Calculated properties

* a-InGaZnO4 (cooling rate 3 K/ps), Ga atom (bonded to 4 O at 1.78 to 1.89 Å), no defects, quench #8: LAK on r²SCAN geometries (remark: such values missed their lab check; a learned potential made the glass) ⁷¹Ga quadrupolar coupling constant C_Q 16.2 MHz